Computed values

Cu6InGa (P-6m2), Li substituting for Cu (site 1 of 2), 1 in 36 / PBEsol / energy of substitution -0.3 eV
LaSe2 (lanthanum selenide) (P2_1/c, monoclinic), Te incorporated on the Se sublattice (Te_Se) (next to 1 Se), sublattice concentration 1/16 / r2SCAN / energy of substitution 0.6 eV
Hf2Ge (I4/mcm), Cr substituting for Ge, 1 in 8 / PBEsol / energy of substitution 3.2 eV
Zr2TiNb3N6 (zirconium titanium niobium nitride) (P3m1, trigonal), S incorporated on the N sublattice (S_N) (site 3 of 6), sublattice concentration 1/24 / PET-MAD-S 1.6 (machine-learned potential) / energy of substitution 2.9 eV
Zr3IrRhAuZn3 (P3, trigonal), Cd incorporated on the Zn sublattice (Cd_Zn), sublattice concentration 1/9 / PBEsol / energy of substitution 0.5 eV
NiAs-type AlAs, Mn incorporated on the Al sublattice (Mn_Al), sublattice concentration 1/18 / r2SCAN / energy of substitution -0.1 eV
MAX-phase Ti2GaN, W incorporated on the Ti sublattice (W_Ti), sublattice concentration 1/16 / r2SCAN+SOC / energy of substitution 2.5 eV
SrCuBi intermetallic (P-6m2, hexagonal), Sb incorporated on the Bi sublattice (Sb_Bi), sublattice concentration 1/8 / PET-MAD-S 1.6 (machine-learned potential) / energy of substitution -0.5 eV